DFT results

G0W0@r2SCAN gives NbAu<sub>4</sub> intermetallic (I4/m) (start: r²SCAN) a lifetime of electrons at 2 eV by G0W0 of 2.4 fs, an inelastic mean free path of electrons at 2 eV by G0W0 of 1.4 nm, a lifetime of holes at 2 eV by G0W0 of 6.9 fs, an inelastic mean free path of holes at 2 eV by G0W0 of 3.2 nm and an inelastic mean free path of electrons at 5 eV by G0W0 of 1.1 nm.
G0W0@r2SCAN predicts that hafnium beryllium silicide (HfBeSi) (P-6m2) has a lifetime of electrons at 2 eV by G0W0 of 21.5 fs, an inelastic mean free path of electrons at 2 eV by G0W0 of 16.0 nm, an inelastic mean free path of electrons at 5 eV by G0W0 of 2.2 nm, a lifetime of holes at 2 eV by G0W0 of 19.9 fs and an inelastic mean free path of holes at 2 eV by G0W0 of 9.9 nm.
G0W0@r2SCAN gives sodium titanium sulfide (NaTiS<sub>2</sub>) (P6<sub>3</sub>/mmc) (start: r²SCAN) a lifetime of electrons at 2 eV by G0W0 of 1.3 fs, an inelastic mean free path of electrons at 2 eV by G0W0 of 0.2 nm, a lifetime of holes at 2 eV by G0W0 of 7.3 fs, an inelastic mean free path of holes at 2 eV by G0W0 of 2.8 nm and an inelastic mean free path of electrons at 5 eV by G0W0 of 0.7 nm.
G0W0@r2SCAN predicts that Sc<sub>2</sub>Ti intermetallic (P6/mmm) has a lifetime of electrons at 2 eV by G0W0 of 3.0 fs, an inelastic mean free path of electrons at 2 eV by G0W0 of 0.6 nm, an inelastic mean free path of electrons at 5 eV by G0W0 of 0.3 nm, a lifetime of holes at 2 eV by G0W0 of 1.4 fs and an inelastic mean free path of holes at 2 eV by G0W0 of 0.5 nm.
G0W0@r2SCAN predicts that Ca<sub>2</sub>Ni<sub>2</sub>Cd intermetallic (Immm) (start: r²SCAN) has a lifetime of electrons at 2 eV by G0W0 of 5.0 fs, an inelastic mean free path of electrons at 2 eV by G0W0 of 1.9 nm, a lifetime of holes at 2 eV by G0W0 of 2.8 fs, an inelastic mean free path of holes at 2 eV by G0W0 of 0.3 nm and an inelastic mean free path of electrons at 5 eV by G0W0 of 0.4 nm.
G0W0@r2SCAN gives hexagonal TiB<sub>2</sub> a lifetime of electrons at 2 eV by G0W0 of 16.9 fs, an inelastic mean free path of electrons at 2 eV by G0W0 of 8.5 nm, an inelastic mean free path of electrons at 5 eV by G0W0 of 0.8 nm, a lifetime of holes at 2 eV by G0W0 of 19.5 fs and an inelastic mean free path of holes at 2 eV by G0W0 of 11.8 nm.
G0W0@r2SCAN predicts that half-Heusler NbCoSb has a lifetime of electrons at 2 eV by G0W0 of 2.6 fs, an inelastic mean free path of electrons at 2 eV by G0W0 of 1.4 nm, an inelastic mean free path of electrons at 5 eV by G0W0 of 1.4 nm, a lifetime of holes at 2 eV by G0W0 of 9.8 fs and an inelastic mean free path of holes at 2 eV by G0W0 of 1.9 nm.
G0W0@r2SCAN predicts that hafnium tantalum carbide (HfTaC<sub>2</sub>) (P4/mmm) has a lifetime of electrons at 2 eV by G0W0 of 9.2 fs, an inelastic mean free path of electrons at 2 eV by G0W0 of 8.0 nm, an inelastic mean free path of electrons at 5 eV by G0W0 of 1.4 nm, a lifetime of holes at 2 eV by G0W0 of 16.3 fs and an inelastic mean free path of holes at 2 eV by G0W0 of 13.0 nm.